{"compound": "LaPrGeCl2", "space_group": "P3m1", "method": "r2SCAN+rVV10", "mh (∥ ab) [m0]": 0.92, "c-axis hole effective mass [m0]": 11}
{"compound": "Tm-Be compound TmBe₁₃", "space_group": "Fm3̄c", "method": "r²SCAN", "interband part of Im ε(ω) at a photon energy of 3 eV": 14, "interband part of Im ε(ω) at a photon energy of 5 eV": 12}
{"compound": "Fe-Co-Al compound FeCo₄Al", "space_group": "C2/m", "method": "r²SCAN", "net magnetic moment μ [μB per atom]": 1.61}
{"compound": "La₃NSe₂", "space_group": "C2/c", "method": "r2SCAN+rVV10", "intraband plasma frequency [eV]": 3.77, "root mean square (RMS) electron velocity on the Fermi surface [×10⁵ m/s]": 5.61, "figure of merit ρ0λ [×10⁻¹⁶ Ω m²]": 20.3, "ħω_p,min [eV]": 2.52, "ħω_p (max) [eV]": 4.53, "resistivity–mean free path product along the best axis [×10⁻¹⁶ Ω m²]": 15.4}
{"compound": "Ba₄ErRu₃O₁₂ (barium erbium ruthenium oxide)", "space_group": "Cm", "method": "r²SCAN", "E(VB) − E(VB−1) in the spin channel of the valence-band maximum [eV]": 0.23}
{"compound": "Zn₂Al₃CrO₈ (zinc aluminum chromium oxide)", "space_group": "R3̄m", "method": "HSE06", "calculated smallest direct band-gap energy Eg,dir [eV]": 5.40}
{"compound": "Ba-Mg-Ag-Bi compound BaMgAgBi₂", "space_group": "I4̄m2", "method": "r2SCAN+rVV10", "absolute value of eQV_zz/h at the magnesium nucleus [MHz]": 1.02, "maximum magnesium nuclear quadrupole resonance (NQR) frequency [MHz]": 0.305, "electric field gradient (EFG) Vzz at silver nuclei [×10²¹ V/m²]": 0.23, "electric field gradient asymmetry η at the silver nucleus": 0.00, "electric field gradient (EFG) Vzz at bismuth nuclei [×10²¹ V/m²]": 41.2, "electric field gradient asymmetry η at the bismuth nucleus": 0.64}
{"compound": "KNaRhF₆ (potassium sodium rhodium fluoride)", "space_group": "P312", "method": "r²SCAN", "largest sphere-integrated spin magnetisation [μ_B]": 0.59}
{"compound": "LaIrO₅ (lanthanum iridium oxide)", "space_group": "P1̄", "method": "HSE06", "largest magnitude of the magnetisation integrated over one Ir-centred atomic sphere [μ_B]": 0.65, "largest magnitude of the magnetisation integrated over one O-centred atomic sphere [μ_B]": 0.19}
{"compound": "CsAs₄O₆Br", "space_group": "P6/mmm", "method": "r2SCAN+rVV10 shifted to the HSE06 gap", "direct optical absorption onset E_onset at 1 μm⁻¹ [eV]": 4.60, "calculated energy difference ΔE (absorption onset minus band gap) [eV]": 0.31, "direct optical absorption onset E_onset at 10 μm⁻¹ [eV]": 4.66, "linear absorption coefficient (direct transitions, 589 nm) [per μm]": 0.00, "theoretical maximum power conversion efficiency of a 0.5 μm thick solar cell from direct absorption [%]": 0.0}
{"compound": "La-Cu-Ga-Sn compound La₂Cu₄GaSn₃", "space_group": "P4̄m2", "method": "r²SCAN", "real relative permittivity (n² − k²) at 633 nm": -0.28, "imaginary permittivity ε″ at 633 nm": 18}
{"compound": "AcC₂ (actinium carbide)", "space_group": "I4/mmm", "method": "r²SCAN", "lightness in the CIE L*a*b* color space": 92, "colour parameter a*": -8, "CIELAB b* (+ yellow, − blue)": 34, "C* (CIELAB color)": 35}
{"compound": "Sc-Rh-Ir compound Sc₂RhIr", "space_group": "P4/mmm", "method": "r²SCAN", "intraband plasma frequency [eV]": 3.50, "root mean square (RMS) electron velocity on the Fermi surface [×10⁵ m/s]": 5.58, "figure of merit ρ0λ [×10⁻¹⁶ Ω m²]": 25.2, "ħω_p,min [eV]": 3.33, "ħω_p (max) [eV]": 3.83, "resistivity–mean free path product along the best axis [×10⁻¹⁶ Ω m²]": 21.1}
{"compound": "Pb₈Fe₃F₂₄ (lead iron fluoride)", "space_group": "P1̄", "method": "r2SCAN+U", "Curie–Weiss θ [K]": -93}
{"compound": "Cu₂Pd₃Se₈ (copper palladium selenide)", "space_group": "C2/m", "method": "r²SCAN", "cell volume per atom [Å³/atom]": 21.0}
{"compound": "γ-TiCu", "space_group": "P4/nmm", "method": "r²SCAN", "interband part of Im ε(ω) at a photon energy of 0.5 eV": 7.9, "interband part of Im ε(ω) at a photon energy of 0.75 eV": 14, "interband part of Im ε(ω) at a photon energy of 1 eV": 23, "interband part of Im ε(ω) at a photon energy of 1.25 eV": 31, "interband part of Im ε(ω) at a photon energy of 1.5 eV": 31, "interband part of Im ε(ω) at a photon energy of 2 eV": 32}